Simulation summary

Calculations on an O atom (bonded to 1 Ga and 2 Zn at 1.80 to 1.96 Å) (the higher in coupling of 2 such) in gallium zinc oxide (amorphous, 1 Ga per 1 Zn) (defect-free, quenched sample 7) with r2SCAN with semicore states (remark: such values missed their lab check; a learned potential made the glass) yield a quadrupole coupling C_Q of ¹⁷O of 5.68 MHz.
With r2SCAN+rVV10, we obtain for the reaction Si-Si + H2 → Si-H + H-Si of one molecule with one Si-Si bond in amorphous silicon nitride with excess silicon and 13 at.% incorporated H (SiN:H, simulated as Si52N56H16) (at one 2.37 Å bond picked for a low product, with the attacked Si bonded to 3 N and 1 Si, and the leaving Si to 3 N and 1 Si at angles of 98°, 98° and 117° to the bond, in the product) (remark: the glass is a bond-switching model) a Bader charge of the attacked Si of 2.97 e, a Bader charge of the leaving Si of 2.94 e, a Bader charge of the molecule's attacking H of -0.71 e and a Bader charge of the transferred H of -0.66 e.
With LAK with a full core hole on r2SCAN geometries, we obtain for the O atom (of those within 4 Å) whose 1s level changes most at an O vacancy (charge 0) in a-InGaZnO (In:Ga:Zn = 1:4:1) (remark: such values missed their lab check; a learned potential made the glass; some sites may ionize in a larger cell; some sites include a lasting rearrangement of the glass) a centroid of the O K-edge absorption (over 528 to 548 eV, with 1 eV broadening, calibrated to ZnO's measured peak, mean over the 8 sites where it's bonded to 1 In and 2 Ga) of 538.58 eV, a centroid of the O K-edge absorption (over 528 to 548 eV, with 1 eV broadening, calibrated to ZnO's measured peak, mean over the 3 sites where it's bonded to 1 In, 1 Ga and 1 Zn) of 538.69 eV, a shift of the onset of the O K-edge absorption (relative to the same atom without the defect, mean over 32 sites) of -0.28 eV, a shift of the onset of the O K-edge absorption (relative to the same atom without the defect, lowest of 32 sites) of -1.14 eV, a shift of the onset of the O K-edge absorption (relative to the same atom without the defect, highest of 32 sites) of 0.90 eV and a scatter (1σ) of the shift of the onset of the O K-edge absorption (over 32 sites) of 0.39 eV.
Calculations on a neutral S atom on As's site in clean GaAs(001)-c(4×4)β surface (1.28 nm² cell) with r2SCAN+rVV10 (remark: includes a rearrangement of the surface) yield a mean length of the S atom's bonds to the host (in the second atomic layer (a fourfold site next to two anions)) of 2.38 Å and a mean length of the S atom's bonds to the host (in the second atomic layer (a threefold site next to one anion)) of 2.28 Å.
Calculations on a Cl atom (bonded to Mo) of intact adsorbed MoCl5 on bare C54-phase TiSi2(001) (coverage 0.64 per nm²) with r2SCAN+rVV10 (remark: the thin slab distorts; the surface is metastable, as it has a lower form; at best metastable, as a reacted form is lower) yield a bond length Cl-Mo of 2.38 Å and a height above the adsorbate-free surface's top heavy atom of 4.4 Å.
Calculations on the reaction CH2CCHC* → CH2CCC* + H* on Co/Si-terminated CoSi2(110) with RPBE//rev-vdW-DF2 (remark: not checked against measurements) yield a reaction energy (each species adsorbed separately) of 0.57 eV.
With r2SCAN on HSE06 geometries, we obtain for the V_C–Sc_Si center in 4H-SiC (4H polytype, charge -2, spin 1/2, on the hexagonal site of C and the quasi-cubic site of Si, about Cs symmetry, nucleus: C with 4 Si at 1.88 to 1.95 Å, 3.4 Å from the atom with the most spin, mean of 2 alike) a net spin on the atom (in its Voronoi cell) of 0.071 electrons.
Calculations on the HCl-mediated oxidation of the Ge-H linkage of cluster GeH2(SiH3)-H (SiGe model) by H2O2 in H2O (3 further explicit waters, etchant at 1 mol/L, its parts already together, one-step oxidation) with PBE0-D3(BJ)/SMD//B3LYP-D4 (remark: this method missed its lab check) yield a Gibbs energy of the reactant complex relative to the separated reactants (25 °C) of 24.9 kJ/mol, a Gibbs energy of the transition state relative to the separated reactants (Ge-O forms, H-O forms, Ge-H breaks and O-O breaks, 25 °C) of 106.3 kJ/mol and a Gibbs energy of the product complex relative to the separated reactants (25 °C) of -350.0 kJ/mol.
Calculations on an O vacancy near the amorphous SiO2/β-Ga2O3(-201) interface (6.1 Å into the β-Ga2O3 from interface 1, total charge 0, reaction: the O vacancy + H2 → 2 H on its cations) with r²SCAN (remark: one path at one site in one model; the H2 is bound to the site; the start is hardly a minimum; only H's modes are counted, with one too many at the saddle; not checked against measurements) yield a zero-point correction to the forward barrier (with hydrogen) of -0.030 eV, a zero-point correction to the forward barrier (with deuterium) of -0.021 eV, a zero-point correction to the reverse barrier (with hydrogen) of -0.026 eV, a zero-point correction to the reverse barrier (with deuterium) of -0.019 eV, a zero-point correction to the reaction energy (with hydrogen) of -0.004 eV and a zero-point correction to the reaction energy (with deuterium) of -0.003 eV.
With DD-PBE0 on HSE06 geometries, we obtain for Mn_Ge in Ge (at the measured lattice, charge -2, spin 5/2, about Td symmetry, nucleus: Ge with 4 Ge at 2.43 to 2.46 Å, 3.99 Å from the atom with the most spin, mean of 12 alike) a net spin on the atom (in its Voronoi cell) of 0.017 electrons.
Calculations on interstitial Bi in amorphous La2O3 (charge +2, Fermi level at mid-gap, mean over cells' lowest sites) with HSE06 on r2SCAN geometries (remark: not checked against measurements; a learned potential made the glass; an electronic state is unsure; the glass settled further in some cells; this method may prefer other sites) yield a solution energy (against a free Bi atom) of -1.89 eV.
Calculations on perovskite-phase CaTiO3 with 1 bismuth and 1 sodium co-substituted for calcium in every 8 formula units (lowest arrangement found, stress-free, space group Pm) with PBEsol (remark: not checked against measurements) yield a calculated band gap of 2.1 eV.
Calculations on interstitial H near the interface of amorphous Al2O3 on ZnO(11-20) (0.8 Å into the ZnO from interface 1, bonded to 1 O at charge +1, bonded to 2 Zn at charge -1) with HSE06 (remark: one site in one model; one charge is only metastable; not converged with the cell's size; its depth differs with its charge; this method missed its lab check) yield a transition level above valence band of ZnO (+1/0) of 5.13 eV, a transition level below conduction band of ZnO (+1/0) of -2.61 eV, a transition level above valence band of amorphous Al2O3 (+1/0) of 4.86 eV, a transition level below conduction band of amorphous Al2O3 (+1/0) of 0.58 eV, a transition level above valence band of ZnO (+1/-1) of 3.25 eV and a transition level below conduction band of ZnO (+1/-1) of -0.73 eV.
With PBEsol on HSE06 geometries, we obtain for the P_N–As_N center in GaN (charge +1, spin 1/2, about C1 symmetry, nucleus: Ga with 3 N at 1.92 to 1.93 Å and 1 As at 2.29 Å, 2.29 Å from the atom with the most spin, the higher in isotropic coupling's size of 2 such) a quadrupole coupling eQVzz/h of ⁶⁹Ga of 12.4 MHz and a net spin on the atom (in its Voronoi cell) of 0.003 electrons.
Calculations on the reaction B-N + CH3OH → B-OCH3 + H-N of one molecule with one B-N bond in amorphous SiBCN containing 8 atomic percent hydrogen (modeled as Si28B24N54C8H10) (at one 1.43 Å bond picked as typical, with the attacked B bonded to 2 N and 1 C, and the leaving N to 2 B and 1 Si at angles of 107° and 120° to the bond) with r2SCAN+rVV10 (remark: this method missed its lab check on reaction energies; the glass is a bond-switching model; other bonds change too; this glass's gap and easiest reactions may be those of defects; the attacked bond doesn't fully break) yield a reaction energy (from the free gas and the empty glass, negative if favourable) of -0.33 eV.
Calculations on the Zn_Ga–N_O center in InGaZnO4 [P2/m, monoclinic] (with its cations ordered, on the O site with 1 Ga + 3 In neighbours at a mean 2.15 Å, net spin 1 μB at charge +3 and 2 μB at charge +2, in a metastable form at charge +2) with DD-r2SCAN (remark: it has rearranged away from the named sites; an unsure charge correction) yield a transition level above valence band (+3/+2) of 3.41 eV and a transition level below conduction band (+3/+2) of 0.67 eV.